First-principles data

formula & system & theory & remark & result \\
\hline
O interstitial near the amorphous Al$_{2}$O$_{3}$/amorphous InGaZnO$_{4}$ interface & 4.4 Å into the amorphous InGaZnO4 from interface 1, bonded to 2 O at charge +2, bonded to 2 Ga + 1 Zn at charge -2 & DFT (r2SCAN) & one site in one model; the glass itself may hold the carrier; includes a wider rearrangement of the stack; the defect moves or rebonds away from this site; its depth differs with its charge; the same calculation in HSE06 missed its lab check & +2/0 trap level above the valence band edge of amorphous InGaZnO$_{4}$ 0.03 eV \\
C_O + H near the interface of amorphous HfO$_{2}$ on amorphous InGaZnO$_{4}$ & 1.0 Å into the amorphous InGaZnO4 from interface 2 & DFT (r2SCAN) & one site in one model; a metastable level in HSE06; the glass itself may hold the carrier; the same calculation in HSE06 missed its lab check & +2/+1 trap level above the valence band edge of amorphous InGaZnO$_{4}$ 1.49 eV; 0/-1 trap level above the valence band edge of amorphous InGaZnO$_{4}$ 1.38 eV \\
C-on-O substitutional defect near the amorphous SiO$_{2}$/amorphous InGaZnO$_{4}$ heterointerface & 2.2 Å into the amorphous InGaZnO4 from interface 2 & HISS & one site in one model; one charge is only metastable; includes a wider rearrangement of the stack; an unsure charge correction; the same calculation in HSE06 missed its lab check & +4/+3 trap level above the valence band edge of amorphous InGaZnO$_{4}$ 5.48 eV \\